DFT results

## gaseous Y(OEt)3, name: triethoxoyttrium
ωB97M-V//ωB97X-D3(BJ) results
Y 5s character of the excess-electron orbital in the relaxed anion: 45 %
Y 4d character of the excess-electron orbital in the relaxed anion: 18 %
portion of the geometry-optimised anion's extra-electron orbital falling outside the shells occupied in the free atoms: 34 %
r$_{rms}$ of the extra electron's orbital in the relaxed anion: 2.8 Å